Calculations on Si at the Σ5(001) twist GB in fcc Cu (1.56 solute atoms per nm²) with GGA-PBEsol (remark: the same calculation in r2SCAN missed its lab check) yield a segregation energy from its most stable site in bulk Cu (negative if bound) (most stable site) of -0.15 eV.